DFT results

compound; symmetry; case; method; remark; result; observed
CdHg3S2Te2; R3m; -; hybrid DFT (HSE06); doubtful: it includes the strain energy of another functional's geometry; formation enthalpy -0.30 eV/atom; -
SnGe3Se3Te; R3m; (11-20) facet, 4.0 Å thick film; DFT (r2SCAN); -; EA 3.88 eV; -
SrMg2Pt; R3m; -; vdW-DF3-opt1; doubtful: it includes the strain energy of another functional's geometry; formation enthalpy -0.53 eV/atom; -
strontium gallate; I-42d; -; DD-r²SCANH; -; "calculated largest gap near E_F 6.126 eV; calculated HOMO-LUMO energy gap ΔE_HL 6.126 eV"; SrGa2O4 (phase not stated): optical gap 4.7 eV (optical absorption)
Bi3Hg4K; P4/mmm; -; optB88-vdW; -; DOS within ~0.4 eV of E_F 0.399 states/eV per atom; -
Bi2In3Ba; C2/m; -; DFT (r2SCAN); -; formation enthalpy -0.39 eV/atom; -
HgO; P3221; -; DFT-LDA; doubtful: it includes the strain energy of another functional's geometry; formation enthalpy -0.55 eV/atom; formation enthalpy -89.54 kJ/mol (red hexagonal)
Nb8Ta3; C2/m; (001) facet, 18.6 Å thick film; DFT (PBEsol); -; work function 3.89 eV; -
InLa4Te3; I4/mmm; (100) facet, 6.4 Å thick film; r²SCAN+SOC; -; work function 3.18 eV; -
PtCoGe2; P21/m; Ru at the Co position, substitution level 1/8; hybrid DFT (HSE06); -; substitutional energy -0.66 eV; -
IrTiO4; Pmn21; neutral Ti antisite on the Ir site, 48-site supercell; r²SCAN+SOC; -; DOS within ~0.4 eV of E_F 0.256 states/eV per atom; -
indium(III) telluride; R-3c; -; OFR2; doubtful: it includes the strain energy of another functional's geometry; formation enthalpy -0.29 eV/atom; In2Te3 (F-43m): formation enthalpy -47.4 kcal/mol (298 K, combustion calorimetry)
ZnSnSSe; P3m1; isolated sheet, thickness 1 layer; rVV10; -; effective mass of electrons 0.16 m0; -
Bi2SrO6; P-31m; S at the O position, substitution level 1/18; DFT (r2SCAN); -; "unit-cell parameter a 5.611 Å; lattice constant c 5.463 Å; average bond length at the dopant site (2 nearest neighbors) 2.522 Å; volume change per atom 3.299 %"; -
Rh2LaSi2N; I4/mmm; P at the N position, substitution level 1/5; PBEsol+DMFT; -; "largest long-lived d-shell local moment in the paramagnetic state 0.044 μ_B; max. d-shell μ_inst 1.164 μ_B"; -
TaTi2C3; P-3m1; B substituting for C (next to 3 Ta and 3 Ti), 1 in 12; optPBE-vdW; -; DOS within ~0.4 eV of E_F 0.253 states/eV per atom; -
HfZn3AlGa2; C2/m; -; HSEsol; -; "DOS within ~0.4 eV of E_F 0.231 states/eV per atom; polycrystalline shear modulus in the Voigt-Reuss-Hill approximation 56.84 GPa; Hill-averaged Young's modulus 140.8 GPa; ΔE_mix vs. R-3m HfZn3Ga3 and R-3m HfZn3Al3 -5.418 meV/atom; ν_H 0.239; polycrystalline P-wave velocity 4.769 km/s"; -
Cu3Ag7; Amm2; -; DFT (r2SCAN); -; formation enthalpy 0.07 eV/atom; -
Pd2AgSn4; R-3m; Sb substituting for Sn (10-fold site), 1 in 16; DFT (PBEsol); -; substitutional energy 0.24 eV; -
VNbP; P31m; Mn at the vanadium position, substitution level 1/9; r²SCAN-L; -; DOS within ~0.4 eV of E_F 0.604 states/eV per atom; -
ZnCd5S4Te2; P3m1; P at the Te position (site 2 of 2), substitution level 1/8; DFT (PBEsol); doubtful: the moment doesn't fit the electron count, so bands are partly filled on this k-mesh; "total spin magnetic moment of the cell 0.555 μ_B; maximum site-projected spin moment 0.096 μ_B"; -
Al5GaP3As3; Pm; neutral interstitial H, 24-site supercell, all Δμ = 0 relative to the elemental phases; vdW-DF-C09; doubtful: it includes the strain energy of another functional's geometry; formation energy E_f 1.71 eV; -
Zn4HgS3Se2; Imm2; (100) facet, 7.9 Å thick film; DFT (r2SCAN); -; IP 5.92 eV; -
SnSi3; Pmmn; (100) facet, H-passivated thin film, t = 10.1 Å; DFT (PBEsol); -; calculated lowest direct band-gap energy E_dir 1.045 eV; -
Bi2CaO4; C2/m; (001) facet, 6.1 Å thick film; DFT-LDA; -; IP 5.77 eV; -
Zr2Al4C5; C2/m; Br at the C position (next to 6 Zr), substitution level 1/15; r²SCAN+SOC; -; DOS within ~0.4 eV of E_F 0.163 states/eV per atom; -
B11 AuTi; P4/nmm; -; BEEF-vdW; -; DOS within ~0.4 eV of E_F 0.619 states/eV per atom; -
InGaAl4Sb6; Pm; neutral Al-on-In antisite, 48-atom cell; hybrid DFT (HSE06); -; "calculated largest gap near E_F 1.404 eV; calculated HOMO-LUMO energy gap ΔE_HL 1.404 eV"; -
HgScRbBr6; P312; (11-20) facet, 3.5 Å thick film; r²SCAN+D3(BJ); -; specific surface energy 0.17 J/m^2; -
delafossite CoPdO2; -; neutral Co antisite on the Pd site, 28-site supercell, all Δμ = 0 relative to the elemental phases; DFT (r2SCAN); -; formation energy E_f 0.01 eV; -
SnCaP2O8; C2/m; Sb at the P position, substitution level 1/6; HISS; -; "calculated largest gap near E_F 5.840 eV; calculated HOMO-LUMO energy gap ΔE_HL 5.840 eV"; -
GaAg2BO4; I-4; -; hybrid DFT (HSE06); -; calculated band-gap energy 2.07 eV; -